Task: estimate the r2SCAN+rVV10 result for BiLa3S6 (No. 36).
Answer: electron mass (along b) 0.82 m_e, electron mass (along a) 0.98 m_e and electron mass (along c) 2.4 m_e

Q: What does DFT (r2SCAN) give for LaPd2Ga5 (Immm)?
A: The field gradient Vzz (La) is 9.21 ×10²¹ V/m², the field gradient's asymmetry (La) is 0.36, the quadrupole coupling size (La) is 45.9 MHz, the highest NQR line (La) is 9.70 MHz, the field gradient Vzz (Pd) is -1.33 ×10²¹ V/m² and the field gradient's asymmetry (Pd) is 0.30.

Task: estimate the DFT (r2SCAN) result for Au2GeIn (No. 166).
Answer: states at Fermi level with spin-orbit coupling 0.40 per eV per atom

Q: What does r2SCAN+rVV10 give for Sn-119 Moessbauer spectrometry of La6S2Se3Sn (No. 12)?
A: The isomer shift against CaSnO3 or SnO2 (Sn) is 2.04 mm/s, the quadrupole splitting (Sn) is 0.10 mm/s, the field gradient Vzz (Sn) is -1.18 ×10²¹ V/m² and the field gradient's asymmetry (Sn) is 0.42.

Q: What does r2SCAN+U+rVV10 give for Br6CdRbV (No. 5)?
A: The electron mass (along b) is 15 m_e and the electron mass (at 16° from the normal to the bc plane) is 21 m_e.

Task: estimate the DFT (r2SCAN) result for AsCTaTi (No. 186).
Answer: shear modulus 141 GPa, Young's modulus 344 GPa, Poisson ratio 0.22, density 9.57 g/cm³, hydrostatic bulk modulus 205 GPa and universal anisotropy index 0.23

Q: What does DFT (r2SCAN) give for Am2O7Zr2 pyrochlore?
A: The electron density of states mass is 5.0 m_e, the effective density of conduction states at 300 K is 2.8e+20 per cm³, the distance to the next conduction band of its spin is 0.04 eV, the distance to the conduction bottom of the other spin is 1.16 eV, the hole mass is 5.2 m_e and the hole density of states mass is 7.6 m_e.

Task: estimate the r2SCAN+rVV10 result for Na7Al2Sb5 (P21/m).
Answer: shear modulus 17.8 GPa, Young's modulus 44.6 GPa, Poisson ratio 0.25, density 3.67 g/cm³, hydrostatic bulk modulus 29.8 GPa and universal anisotropy index 0.30
Experimentally, Na7Al2Sb5 (monoclinic) has a density of 3.6 g/cm³ (calculated from X-ray cell).

Task: estimate the r2SCAN+U result for O5Pu2Rb2 (No. 123).
Answer: mean Bader basin volume (Rb) 24.4 Å³, mean Bader basin volume (Pu) 19.5 Å³ and mean Bader basin volume (O) 16.4 Å³

Task: estimate the hybrid DFT (HSE06) result for LiO4PtRh (No. 74).
Answer: computed band gap 2.82 eV

Task: estimate the DFT (r2SCAN) result for Ca6Ge2O (No. 225).
Answer: bulk over shear modulus 1.09, longitudinal sound speed 5.79 km/s, transverse sound speed 3.72 km/s, mean sound speed 4.08 km/s, Debye temperature 420 K and minimum lattice thermal conductivity 0.88 W/(m K)

Task: estimate the r2SCAN+rVV10 result for CuNaSbTe3 (No. 11).
Answer: field gradient Vzz (Na) -0.22 ×10²¹ V/m², field gradient's asymmetry (Na) 0.14, quadrupole coupling size (Na) 0.552 MHz, highest NQR line (Na) 0.277 MHz, field gradient Vzz (Cu) 2.35 ×10²¹ V/m² and field gradient's asymmetry (Cu) 0.34

Task: estimate the DFT (r2SCAN) result for Fr2SrNb2O7 (C2/m).
Answer: energy of formation -2.80 eV per atom

Q: What does DFT (r2SCAN) give for Ba2N2O11Ti6 (No. 8)?
A: The hole mass (along b) is 2.3 m_e, the hole mass (at 5° from a) is 14 m_e and the hole mass (at 5° from the normal to the ab plane) is 48 m_e.

Q: What does r2SCAN+rVV10 give for AsAuRb2S4 (No. 11)?
A: The mean Bader basin volume (Rb) is 27.6 Å³, the mean Bader basin volume (Au) is 29.8 Å³, the mean Bader basin volume (As) is 14.2 Å³ and the mean Bader basin volume (S) is 31.3 Å³.

Q: What does DFT (r2SCAN) give for ZnIn4Ga5 (C2)?
A: The energy of formation is 0.06 eV per atom.